We ran GGA-PBE on fluorite-type PtSn2 in Fm-3m and found that its formation energy is -0.45 eV/atom.